Calculated properties

Calculations on In2O3 [P63/mmc, #194] (at a pressure of 2 GPa) with DFT-PBEsol yield a lowest optical phonon frequency at Γ (imaginary shown as negative) of 66.78 cm⁻¹.
Calculations on wurtzite CdO [P63mc] (+3% biaxial strain in the (10-10) plane) with DFT (r2SCAN) yield a lowest optical phonon frequency at Γ (imaginary shown as negative) of 52.80 cm⁻¹.
Calculations on HfO2 [P42/nmc, #137] (uniaxial strain ∥ [110]: -1%) with DFT-PBEsol yield a directionally averaged long-wavelength refractive index of 2.276. Experiment gives unstrained HfO2 (phase not stated) a refractive index of 1.95 (infrared).
With DFT (r2SCAN), we obtain for TiTaHfAl5 [P4/mmm, #123] a 300 K lattice-scattering resistivity in the basal plane of 14.88 μΩ cm, a c-axis resistivity due to electron-phonon scattering at 300 K of 27.50 μΩ cm, a λ of 0.194 and an electronic mean free path at T = 300 K of 11.79 nm.